Simulation summary

a-WO₃ with 4.1 OH/nm² (W native oxide model), reaction Ru(dmbd)(CO)3 → C9H9O3Ru* + H* (by C-H scission; Ru(dmbd)(CO)3 = tricarbonyl(2,3-dimethylbutadiene)ruthenium), 1.46 nm² supercell by HSE06-D3(BJ)//r2SCAN+rVV10 (remark: not checked against measurements; one patch of a glass that a learned potential made) → E(adsorbed products) − E(separated reactants) 0.68 eV
reaction RuCp2* + H* → Ru(Cp)* + CpH* on Al-terminated RuAl(100) by optB88-vdW//rev-vdW-DF2 (remark: this method puts whole depositions too far uphill) → energy change of the surface reaction, each species adsorbed on its own -2.00 eV